Calculated properties

With r2SCAN+rVV10, we obtain for monoclinic K2DyBiSe4 [No. 10] a m*_DOS (electrons) of 0.53 m₀, an effective density of states in the conduction band at 300 K of 9.8e+18 cm⁻³, a gap to the next-higher conduction band of 0.52 eV, an effective mass (holes) of 1.2 m₀, a density of states effective mass of holes of 2.4 m₀ and an effective DOS N_v (T = 300 K) of 9.2e+19 cm⁻³.
With r2SCAN+rVV10, we obtain for Ba4GeSiS8 [Pmc21] a m*_DOS (electrons) of 1.3 m₀, an effective density of states in the conduction band at 300 K of 3.8e+19 cm⁻³, a gap to the next-higher conduction band of 0.05 eV, an effective mass (holes) of 1.3 m₀, a density of states effective mass of holes of 4.9 m₀ and an effective DOS N_v (T = 300 K) of 2.8e+20 cm⁻³.
Calculations on orthorhombic Rb2SbF5 [No. 63] with DFT-r2SCAN yield a m*_DOS (electrons) of 1.8 m₀, an effective density of states in the conduction band at 300 K of 6e+19 cm⁻³, a gap to the next-higher conduction band of 0.24 eV, an effective mass (holes) of 12 m₀, a density of states effective mass of holes of 12 m₀ and an effective DOS N_v (T = 300 K) of 1e+21 cm⁻³.
Calculations on orthorhombic Cs5TcO4F2 [No. 38] with r2SCAN+rVV10 yield a m*_DOS (electrons) of 0.69 m₀, an effective density of states in the conduction band at 300 K of 1.4e+19 cm⁻³, an energy offset of the next same-spin conduction band of 0.33 eV, an effective mass (holes) of 26 m₀, a density of states effective mass of holes of 12 m₀ and an effective DOS N_v (T = 300 K) of 1e+21 cm⁻³.
Calculations on monoclinic CsCeVS4 [No. 11] with r2SCAN+rVV10 yield a m*_DOS (electrons) of 12 m₀, an effective density of states in the conduction band at 300 K of 1e+21 cm⁻³, an energy offset of the next same-spin conduction band of 0.00 eV, a spin splitting between the conduction band edges of 0.64 eV, an effective mass (holes) of 1.9 m₀ and a density of states effective mass of holes of 5.5 m₀.
With r2SCAN+rVV10, we obtain for orthorhombic CsRbPb2Bi2 [No. 44] a m*_DOS (electrons) of 1.4 m₀, an effective density of states in the conduction band at 300 K of 4e+19 cm⁻³, a gap to the next-higher conduction band of 0.32 eV, an effective mass (holes) of 0.30 m₀, a density of states effective mass of holes of 2.8 m₀ and an effective DOS N_v (T = 300 K) of 1.2e+20 cm⁻³.
With DFT-r2SCAN, we obtain for C-type Pm2O3 a m*_DOS (electrons) of 0.54 m₀, an effective density of states in the conduction band at 300 K of 1e+19 cm⁻³, a gap to the next-higher conduction band of 0.47 eV, an effective mass (holes) of 6.0 m₀, a density of states effective mass of holes of 14 m₀ and an effective DOS N_v (T = 300 K) of 1.3e+21 cm⁻³.
With r2SCAN+rVV10, we obtain for monoclinic SrB2Br8 [No. 15] a m*_DOS (electrons) of 2.2 m₀, an effective density of states in the conduction band at 300 K of 8.4e+19 cm⁻³, a gap to the next-higher conduction band of 0.03 eV, an effective mass (holes) of 12 m₀, a density of states effective mass of holes of 16 m₀ and an effective DOS N_v (T = 300 K) of 1.5e+21 cm⁻³.
Calculations on trigonal SrBiPuO6 [No. 163] with DFT-r2SCAN yield a m*_DOS (electrons) of 19 m₀, an effective density of states in the conduction band at 300 K of 2.1e+21 cm⁻³, an energy offset of the next same-spin conduction band of 0.00 eV, an effective mass (holes) of 4.8 m₀, a density of states effective mass of holes of 8.1 m₀ and an effective DOS N_v (T = 300 K) of 5.8e+20 cm⁻³.
With DFT-r2SCAN, we obtain for monoclinic Cs2BeO2 [No. 14] a m*_DOS (electrons) of 0.42 m₀, an effective density of states in the conduction band at 300 K of 6.8e+18 cm⁻³, a gap to the next-higher conduction band of 0.92 eV, an effective mass (holes) of 7.2 m₀, a density of states effective mass of holes of 8.1 m₀ and an effective DOS N_v (T = 300 K) of 5.7e+20 cm⁻³.
With DFT-r2SCAN, we obtain for AgCu3Ta4O12 [Im-3] a m*_DOS (electrons) of 0.56 m₀, an effective density of states in the conduction band at 300 K of 1.1e+19 cm⁻³, a gap to the next-higher conduction band of 0.30 eV, an effective mass (holes) of 1.6 m₀, a density of states effective mass of holes of 2.8 m₀ and an effective DOS N_v (T = 300 K) of 1.2e+20 cm⁻³.
Calculations on monoclinic Be2As2O7 [No. 15] with DFT-r2SCAN yield a m*_DOS (electrons) of 0.57 m₀, an effective density of states in the conduction band at 300 K of 1.1e+19 cm⁻³, a gap to the next-higher conduction band of 1.15 eV, an effective mass (holes) of 6.0 m₀, a density of states effective mass of holes of 11 m₀ and an effective DOS N_v (T = 300 K) of 9.4e+20 cm⁻³.